{"compound": "interstitial H near the interface of HfO2 on In-terminated InP(001)", "system": "1.5 Å into the InP from interface 2, the lower cation-terminated (001) face of InP against HfO2, bonded to 1 P at charge +1, bonded to 1 P at charge -1", "method": "HISS", "remark": "one site in one model; shallow levels aren't counted", "charge state stable throughout the band gap of InP [e]": 1}